Simulation summary

## amorphous-phase InGaZnO4, O atom (neighbours Ga at 1.85 Å (which has 3 O), Zn at 2.02 Å (4 O), In at 2.20 Å (5 O), Zn at 2.29 Å (4 O); 2.61 Å from the defect) at an O vacancy (charge +1; the missing O was bonded to 1 In, 1 Ga and 1 Zn; nearest metals Ga at 1.9 Å, Zn at 2.3 Å, In at 2.5 Å, Zn at 3.2 Å and In at 3.4 Å)
HSE06 on r2SCAN geometries results
remark: a learned potential made the glass; it may ionize in a larger cell; this form is never the stable one in HSE06
net s spin on the atom (in its PAW sphere): 0.009 electrons
net p spin on the atom (in its PAW sphere): 0.046 electrons